Calculated properties

Task: estimate the r²SCAN+rVV10 result for the I4/mmm TiGa₃ (001)/P3̄m1 Sm₂O₂S (011̄1) interface.
Answer: shortest nearest-neighbour distance across the interface 1.93 angstrom and dipole-induced potential shift at the interface 1.45 eV